Al3BP2As2 (Pmm2), Se substituting for P (next to 4 Al), 1 in 18
functional: HSE06
computed largest gap near E_F: 1.342 eV
computed energy gap between occupied and unoccupied states: 0.000 eV

scheelite-type yttrium orthovanadate, Te incorporated on the vanadium sublattice, sublattice concentration 1/4
functional: GGA-PBEsol
computed largest gap near E_F: 1.385 eV
computed energy gap between occupied and unoccupied states: 0.199 eV
experiment: undoped YVO4 (I41/amd): band gap = 3.7 eV (host lattice of activated phosphor)

Sb6S2Te7 (P-1), neutral S self-interstitial, simulation box of 30 atoms
functional: Hartree-Fock
computed largest gap near E_F: 4.195 eV
computed energy gap between occupied and unoccupied states: 4.195 eV

BaSbSe2F (P21/c)
functional: r2SCAN+D4
computed largest gap near E_F: 1.576 eV
computed energy gap between occupied and unoccupied states: 1.576 eV

KCrSeTe (R3m), neutral Se vacancy, 28-atom cell
functional: HSE06
remark: doubtful
computed largest gap near E_F: 0.558 eV

Ca2NbN3 (Cmc21), C incorporated on the N sublattice (5-fold site), 5.56% C doping
functional: HSE06
computed largest gap near E_F: 1.738 eV
computed energy gap between occupied and unoccupied states: 1.612 eV
total spin moment m_s of the cell: 1 Bohr magnetons
largest local magnetic moment (spin contribution): 0.473 Bohr magnetons

ordered Sn0.25Ge0.75O2 (C2), Ga incorporated on the Ge sublattice (site 2 of 2), sublattice concentration 1/6
functional: r2SCAN0
computed largest gap near E_F: 3.873 eV
computed energy gap between occupied and unoccupied states: 1.206 eV
total spin moment m_s of the cell: 1 Bohr magnetons
largest local magnetic moment (spin contribution): 0.347 Bohr magnetons

MgAg2GeS4 (I-4)
functional: r²SCAN
computed largest gap near E_F: 1.737 eV
computed energy gap between occupied and unoccupied states: 1.737 eV